{"formula": "CuAu-ordered In0.5Ga0.5Sb", "xc": "DFT-r2SCAN", "ΔE_mix vs. F-43m InSb and F-43m GaSb [meV/atom]": 18.91}
{"formula": "Zn2Mg2HF7", "sg": "Cm", "xc": "DFT-PBE", "ΔE_mix vs. P-421m MgZnF4 and P-421m MgZnH4 [meV/atom]": -22.27}